Q: What does DFT (PBEsol) give for a lead adatom on palladium (100)?
A: The nearest Pd neighbor distance at the minimum-energy binding site is 2.70 Å, the adatom height at the lowest-energy site, relative to the outermost atom of the clean surface is 1.89 Å, the Bader charge at the lowest-energy site is 0.57 e and the abs(m_s) of the adatom from Hirshfeld partitioning, lowest-energy adsorption site is 0.00 μ_B.